Calculated properties

Within PBE, FeWSi2 (Amm2, orthorhombic) is found to have a net magnetization of 0.2 μB/atom.